Simulation summary

At the r2SCAN+rVV10 level, La6 P2 Pt1 S3 (C2/m) shows a compression modulus of 79 GPa.
According to r2SCAN+rVV10, Sb1 Te3 Y4 (Pm-3m) has a compression modulus of 69 GPa.